DFT results

Formula & Space group & Case & Theory & Remark & Result & measured \\
\hline
OsRuHf4Ba4K2O18 & P2/m, monoclinic & - & r2SCAN & - & site magnetic moment (max.) 1.54 μ_B; μ0M 0.00 T; energy of the lowest non-ferromagnetic order relative to the ferromagnetic state -55 meV per magnetic atom & - \\
MgSbO5P & C2/c, monoclinic & - & r²SCAN+U+rVV10 & - & density ρ 4.47 g cm⁻³ & - \\
Ba3(AsO4)2 & R-3m & - & HSE06 & - & E_form -2.38 eV/atom & formation enthalpy = -3421 kJ/mol (298 K) \\
CoFeGe2 & R3m, rhombohedral & - & r2SCAN & the magnetic order is undecided & site magnetic moment (max.) 3.05 μ_B; μ0M 0.00 T; Fermi-level spin polarization magnitude 0.00 %; energy of the lowest non-ferromagnetic order relative to the ferromagnetic state 0.0 meV per magnetic atom & - \\
Ba2AuBi & Fm-3m & - & r²SCAN+rVV10 & - & density ρ 7.97 g cm⁻³; ΔE vs. competing phases 24 meV/atom; cohesive energy (E_coh) 3.73 eV/atom & - \\
SnFe5 & P-3m1, trigonal & - & the RPA on formation and cohesion (on r²SCAN's orbitals) & from white Sn & E_f (RPA) 0.00 eV/atom & - \\
Al3CrTi12 & P-6m2, hexagonal & - & r2SCAN & - & site magnetic moment (max.) 3.10 μ_B; μ0M 0.00 T; Fermi-level spin polarization magnitude 0.00 %; energy of the lowest non-ferromagnetic order relative to the ferromagnetic state -29.5 meV per magnetic atom & - \\
AlIr5Sc2B2 & P4/mbm, tetragonal & - & r2SCAN & - & total magnetic moment per atom 0.00 Bohr magnetons per atom & - \\
Ni2MnO5B & P2_1/m, monoclinic & - & r²SCAN+U & - & site magnetic moment (max.) 3.27 μ_B; μ0M 0.00 T; energy of the lowest non-ferromagnetic order relative to the ferromagnetic state -5 meV per magnetic atom & - \\
SbSiSe4 & C2/m & - & r²SCAN+rVV10 & - & E_form -0.24 eV/atom & - \\
Cu2TaSrAs3 & P1, triclinic & - & r2SCAN & - & total magnetic moment per atom 0.00 Bohr magnetons per atom & - \\
Pd3Cu2Te4 & R-3m, rhombohedral & - & r²SCAN+rVV10 & - & density ρ 8.55 g cm⁻³; ΔE vs. competing phases 52 meV/atom; cohesive energy (E_coh) 3.74 eV/atom; DOS at the Fermi level 0.47 per eV per atom & - \\
ZnV2Si3 & C2, monoclinic & - & r2SCAN & the magnetic order is undecided & site magnetic moment (max.) 0.23 μ_B; μ0M 0.00 T; Fermi-level spin polarization magnitude 0.00 %; energy of the lowest non-ferromagnetic order relative to the ferromagnetic state 0.0 meV per magnetic atom & - \\
CF4 & I-43m & - & optB86b-vdW & - & total magnetic moment per atom 0.00 Bohr magnetons per atom & - \\
Mn3Cr2H5 & P-3m1, trigonal & - & r2SCAN & - & modulus of rigidity 102 GPa; modulus of elasticity 238 GPa & - \\
PtRb4C2I2 & C2/m, monoclinic & - & r²SCAN+rVV10 & - & compression modulus 17 GPa & - \\
AgSc2O2(PO4) & P2/m & - & r²SCAN+rVV10 & - & E_form -2.83 eV/atom & - \\
Fe3ZrSc2Ge3 & Pnma, orthorhombic & - & PBEsol & - & cell volume per atom 15.0 A^3/atom & - \\
GaBe2Cu2Co2Mn & P4/mmm, tetragonal & - & r2SCAN & - & compression modulus 160 GPa & - \\
NiTi7N8 & P21/m & double counting: fixed, bands: r2scan, kelvin: 600 & r²SCAN+DMFT at 600 K with a fixed double counting, paramagnetic & - & theoretical paramagnetic-phase band gap from dynamical mean-field theory 0.0 eV & - \\
NiNbGe & Pnma, orthorhombic & (112) slab, spin-paired calculation & r2SCAN & - & WF 4.65 eV & - \\
FeVTi2 & Fm-3m, cubic & - & PBEsol & - & total magnetic moment per atom 0.00 Bohr magnetons per atom & - \\
Sr2AlS3 & P2/c & - & r2SCAN & - & theoretical band gap 0.77 eV & - \\
CoRe3 & Pm-3n, cubic & (210) slab, spin-paired calculation & PBEsol & - & WF 5.00 eV & - \\